Computed values

the reaction Pt(MeCp)(CH3)3* → Pt(CH3)3* + (MeCp)* on Si-terminated PtSi(011) (axes b < a < c) was studied in optB88-vdW//rev-vdW-DF2 (remark: the same calculation in rev-vdW-DF2 missed its lab check; further bonds break past the saddle), where its reaction barrier measured from the adsorbed reactant equals 0.80 eV and its transition-state energy referenced to the vapour-phase reactant equals -0.31 eV. an isolated pair of neutral Li and Ti atoms (lowest electronic state found, the interaction energy over the bare nuclei's repulsion) was studied in scalar-relativistic r2SCAN (remark: not checked against measurements), where its screening function φ(0.3 Å) equals 0.217, its screening function φ(0.35 Å) equals 0.175, its screening function φ(0.4 Å) equals 0.142 and its screening function φ(0.45 Å) equals 0.117.